With CCSD(T)//ωB97X-D3(BJ), we obtain for the appearance of S⁺ from gaseous IrS2 under electron impact (co-products: IrS + 2 e⁻) (remark: not checked against measurements; some of this molecule's thresholds have a large triples correction) a thermodynamic energy threshold E_thr at 0 K of 14.33 eV.